Simulation summary

Within DFT-r2SCAN, an O atom (neighbours Ga at 1.85 Å (which has 4 O), Ga at 1.89 Å (3 O), Zn at 2.01 Å (4 O); 2.94 Å from the defect) at an O vacancy (charge +1; the missing O was bonded to 1 In and 2 Ga; nearest metals Ga at 1.7 Å, In at 1.8 Å, Ga at 2.5 Å, Zn at 3.4 Å and In at 3.4 Å) in InGaZnO₄ (amorphous, low density, 5.53 g/cm³) (remark: not checked against measurements; a learned potential made the glass; this form is never the stable one in HSE06) is found to have an isotropic component of the ¹⁷O hyperfine tensor of -86.0 MHz, a smallest-magnitude principal value of the ¹⁷O hyperfine tensor of -74.0 MHz, a ¹⁷O hyperfine tensor eigenvalue of second-largest magnitude of -75.0 MHz and a principal value of A(¹⁷O) with the largest magnitude of -110 MHz.